Calculated properties

crystal  system  functional  remark  result
the aqueous equilibrium [WO2(C2O4)(OH)2]²⁻ + C2H2O4 ⇌ [WO2(C2HO4)(C2O4)(OH)]²⁻ + H2O  ligand, in any protonation state: oxalate  PBE0-D3(BJ)/SMD//B3LYP-D4 with no outer waters  not checked against measurements, and ωB97M-V/SMD's mean absolute error on binding constants is 9.3 log units  logarithm of the equilibrium constant (log_10 K) at 25 °C 6.3
the aqueous equilibrium [Zr(C2H3O2)(OH)(H2O)5]²⁺ + C2H4O2 ⇌ [Zr(C2H3O2)2(H2O)4]²⁺ + 2 H2O  ligand, in any protonation state: acetate  ωB97M-V/C-PCM//B3LYP-D4 with no outer waters  not checked against measurements, and ωB97M-V/SMD's mean absolute error on binding constants is 9.3 log units  logarithm of the equilibrium constant (log_10 K) at 25 °C 0.2
formation of [RuO2(C4H4O6)(H2O)] from [RuO(OH)4] and C4H6O6 in aqueous solution with release of 2 H2O  ligand, in any protonation state: L-tartrate  r²SCAN-D4/SMD//B3LYP-D4 with 12 explicit outer waters  not checked against measurements, and ωB97M-V/SMD's mean absolute error on binding constants is 2.5 log units; a structure keeps a stray imaginary mode  logarithm of the equilibrium constant (log_10 K) at 25 °C 4.3
ligand exchange [VO(C6H5O2)(OH)(H2O)2]⁺ + C6H6O2 → [VO(C6H5O2)2(H2O)2]⁺ + H2O in water  ligand, in any protonation state: catecholate  ωB97M-V/SMD//B3LYP-D4 with no outer waters  not checked against measurements, and ωB97M-V/SMD's mean absolute error on binding constants is 9.3 log units  logarithm of the equilibrium constant (log_10 K) at 25 °C 0.2; standard Gibbs energy of reaction (Δ_rG°) at 25 °C -1.1 kJ/mol
formation of [Te(C6H6O7)(OH)2(H2O)] from [TeO(OH)2(H2O)2] and C6H8O7 in aqueous solution with release of 2 H2O  ligand, in any protonation state: citrate  PBE0-D3(BJ)/SMD//B3LYP-D4 with 12 explicit outer waters  not checked against measurements, and ωB97M-V/SMD's mean absolute error on binding constants is 2.5 log units  logarithm of the equilibrium constant (log_10 K) at 25 °C 5.4
conversion of [Zr(OH)2(H2O)6]²⁺ to [Zr(C3H4O3)(H2O)6]²⁺ in water with uptake of one C3H6O3 and loss of 2 H2O  ligand, in any protonation state: L-lactate  ωB97M-V/SMD//B3LYP-D4 with 12 explicit outer waters  not checked against measurements, and ωB97M-V/SMD's mean absolute error on binding constants is 2.5 log units  logarithm of the equilibrium constant (log_10 K) at 25 °C 6.1; standard Gibbs energy of reaction (Δ_rG°) at 25 °C -35.1 kJ/mol
reaction of [TiO(OH)4]²⁻ with C6H5NO2 in water to give [TiO(C6H4NO2)(OH)3]²⁻ and H2O  ligand, in any protonation state: picolinate  ωB97M-V/SMD//B3LYP-D4 with 12 explicit outer waters plus a DLPNO-CCSD(T) correction found without them  not checked against measurements, and ωB97M-V/SMD's mean absolute error on binding constants is 2.5 log units  logarithm of the equilibrium constant (log_10 K) at 25 °C 7.3
the aqueous equilibrium [NbO(C2H4NO2)(OH)2(H2O)] + C2H5NO2 ⇌ [NbO(C2H4NO2)(C2H5NO2)(OH)2] + H2O  ligand, in any protonation state: glycinate  ωB97M-V/SMD//B3LYP-D4 with 12 explicit outer waters  not checked against measurements, and ωB97M-V/SMD's mean absolute error on binding constants is 2.5 log units  logarithm of the equilibrium constant (log_10 K) at 25 °C 2.3; standard Gibbs energy of reaction (Δ_rG°) at 25 °C -13.4 kJ/mol